First-principles data

DFT (PBEsol) predicts that Cd4Se2STe (P1) (P1 order with 80% unlike pairs) (remark: doubtful: it relaxed to a cell whose proportions differ from the given one's by over 8%) has a cell volume per atom of 29 Å³/atom.